crystal, theory, remark, per-path rate constant for hopping along the foot of the step at 25 °C [s⁻¹], per-path rate constant for hopping along the foot of the step at 100 °C [s⁻¹], per-path rate constant for hopping along the foot of the step at 250 °C [s⁻¹], per-path rate constant for hopping along the foot of the step at 400 °C [s⁻¹]
"Ru monomer at an A step (square microfacet) on Ru(0001), with Mg at every third edge site", transition-state theory on r2SCAN+rVV10 with PBEsol's prefactor, "this method missed its lab check on barriers; the adatom is metastable, as it's lower once it enters or rearranges the surface; the slab's magnetism may be an artefact; the added element's arrangement is assumed", 3.6e-13, 4.2e-08, 0.025, 39
"a single Cu adatom at an A step (with a square microfacet), with Ti in every second site of its edge, of Cu(111)", transition-state theory on PBEsol, the same calculation in r2SCAN+rVV10 missed its lab check on barriers; the added element's arrangement is assumed, 230000, 6.4e+06, 2.8e+08, 2.3e+09